DFT results

compound; symmetry; case; observed; method; remark; result
AlCo2Ge; Fm-3m, #225; -; -; PET-OMat-S (machine-learned potential); -; volume 11.9 Å3/atom
In2Ni5; Cccm, #66; +3% equibiaxial strain in (001), other strain components zero; -; DFT-HSE06; -; calculated electronic band gap 0.00 eV
Cs3AsS4; I-43m, #217; -; -; DFT (LDA); -; calculated minimum direct band gap 2.147 eV
CrTi2N; R3m, #160; -; -; optPBE-vdW; -; "density of electronic states g(E) within roughly 0.2 eV on either side of the Fermi level 0.863 states/eV per atom; mean Fermi velocity ⟨v_F⟩ 2.331 10⁵ m/s; spin polarization around the Fermi energy 6.42 %; maximum local spin moment 2.196 Bohr magnetons"
Be4CdS2Se3; Imm2, #44; -; -; DFT-PBEsol; doubtful; hole effective mass (harmonic mean over directions) 0.514 mₑ
SnO2; I-42d, #122; -; SnO2 (P42/mnm): shear modulus = 98 GPa (polycrystal, 293 K), Young's modulus = 263 GPa (298 K); DFT (LDA); doubtful: it relaxed to a cell whose proportions differ from the given one's by over 8%; "Hill shear modulus 3.59 GPa; Young's modulus (Voigt–Reuss–Hill average) 9.51 GPa; c11 36.46 GPa; c12 0.84 GPa; c13 7.35 GPa"
HgKNO3Cl2; P63/mmc, #194; -; -; DFT-PBEsol; -; conduction-band effective mass 1.12 mₑ
TiSrN2O8; C2/c, #15; -; -; DFT-r2SCAN; doubtful; conduction-band effective mass 2.85 mₑ
Ge4SnS3Te2; R3m; -; -; r²SCAN+rVV10; -; volume 23.9 Å3/atom
WIr3Ni4; I4/mmm; -; -; MACE-MPA-0 (machine-learned potential); -; ΔE_f -0.02 eV/atom
GaInZnSe3Te; P1, #1; uniaxial strain ε = +2.4% along [100]; -; DFT-HSE06; -; "length of lattice vector a 6.030 Å; b-axis length 5.853 Å; unit-cell parameter c 6.879 Å; mass density 5.174 g cm⁻³; mean NN distance 2.490 Å; shortest Se nearest-neighbour distance 2.425 Å"
ZrHfSeO5; Pm, #6; -; -; r²SCAN+D3(BJ); -; "Hill shear modulus 37.91 GPa; Young's modulus (Voigt–Reuss–Hill average) 97.29 GPa; Voigt-Reuss-Hill Poisson ratio ν_VRH 0.283"
AlGaIn2Sb4; Amm2, #38; -0.5% (001) biaxial strain; -; DFT-PBEsol; -; volume 31.6 Å3/atom
SnAl3IrY3Ge; P-6, #174; uniaxial strain ε = -0.75% along [11-20]; -; HISS; -; density of electronic states g(E) within roughly 0.2 eV on either side of the Fermi level 0.197 states/eV per atom
MnSn2Se3S3; Cm, #8; +1.5% equibiaxial strain in (001), other strain components zero; -; DFT-HSE06; -; calculated electronic band gap 0.29 eV
orthorhombic CoMnSi; Pnma, #62; -; -; DFT-PBEsol; -; magnetization M 1.08 μB/atom